DFT results

## TaNa<sub>3</sub>F<sub>8</sub> (C2/c)
DFT (r2SCAN) results
band gap pressure coefficient: 26.2 meV/GPa
computed derivative of the band gap with respect to ln V: -1.27 eV
computed dE_g^dir/d ln V: -1.10 eV
bulk modulus of elasticity: 48.6 GPa

## BaSi<sub>7</sub>P<sub>10</sub> (P1)
DFT (r2SCAN) results
band gap pressure coefficient: -48.1 meV/GPa
computed derivative of the band gap with respect to ln V: 2.83 eV
computed dE_g^dir/d ln V: 3.08 eV
bulk modulus of elasticity: 58.9 GPa

## Cs2NaRhH6 (P-3m1)
DFT (r2SCAN) results
band gap pressure coefficient: 79.4 meV/GPa
computed derivative of the band gap with respect to ln V: -0.95 eV
computed dE_g^dir/d ln V: -0.94 eV
bulk modulus of elasticity: 12.0 GPa

## PdRb<sub>2</sub>BrCl<sub>3</sub> (Amm2)
r2SCAN+rVV10 results
band gap pressure coefficient: -65.2 meV/GPa
computed derivative of the band gap with respect to ln V: 0.97 eV
computed dE_g^dir/d ln V: 0.97 eV
bulk modulus of elasticity: 14.8 GPa

## SrH<sub>4</sub>S<sub>3</sub>O<sub>12</sub> (P-1)
r2SCAN+rVV10 results
band gap pressure coefficient: 99.5 meV/GPa
computed derivative of the band gap with respect to ln V: -2.14 eV
computed dE_g^dir/d ln V: -2.41 eV
bulk modulus of elasticity: 21.5 GPa

## C<sub>7</sub>H<sub>8</sub>O<sub>2</sub>S (P-1)
r2SCAN+rVV10 results
band gap pressure coefficient: -128 meV/GPa
computed derivative of the band gap with respect to ln V: 1.69 eV
computed dE_g^dir/d ln V: 1.70 eV
bulk modulus of elasticity: 13.1 GPa

## CaGeP<sub>2</sub> (I-42d)
DFT (r2SCAN) results
band gap pressure coefficient: -71.6 meV/GPa
computed derivative of the band gap with respect to ln V: 3.10 eV
computed dE_g^dir/d ln V: 0.17 eV
bulk modulus of elasticity: 43.3 GPa

## Co<sub>8</sub>YCaBa<sub>2</sub>O<sub>14</sub> (P1)
r2SCAN+U results
band gap pressure coefficient: -16.1 meV/GPa
computed derivative of the band gap with respect to ln V: 1.83 eV
computed dE_g^dir/d ln V: 1.80 eV
d ln μ/d ln V of the magnetic moment μ: 0.17
bulk modulus of elasticity: 113 GPa